| compound | space group | system | functional | remark | calculated Eg [eV] | expt. |
|---|---|---|---|---|---|---|
| TeSeO4 | Pmc21 | - | RS-DDH | - | 5.31 | - |
| Sc2Te3 | R-3 | - | HSEsol | - | 0.92 | - |
| CaAg2GaS4 | I-42m | (100)-oriented surface, 16.9 Å thick | DFT (LDA) | - | 0.00 | - |
| KInF3 | R-3 | - | DFT-HSE06 | - | 4.26 | - |
| NbIr2Cu | I4/mmm | - | r2SCAN+SOC | - | 0.00 | - |
| Co2AgSn4 | R-3m | (10-11) surface, 10.7 Å film | DFT-PBEsol | - | 0.00 | - |
| Rh3Cu | P-6m2 | (11-20) surface, 5.3 Å film | DFT-HSE06 | - | 0.00 | - |
| CrNiN2 | I-42d | (110)-oriented surface, 7.6 Å thick | DFT-r2SCAN | doubtful | 0.00 | - |
| Ta4Mo | I4/m | (100) surface, 14.6 Å film | DFT-HSE06 | - | 0.00 | - |
| ordered GaAs0.5Sb0.5 | P21 | - | DFT-PBEsol | - | 0.00 | GaAs0.5Sb0.5 (alloy, F-43m): band gap 0.81 eV |
| Cu2ZnHfS4 | P-42m | - | DFT (LDA) | - | 1.04 | - |
| Rh5Ge2Si | Pbam | (100) surface, 10.7 Å film | HISS | - | 0.00 | - |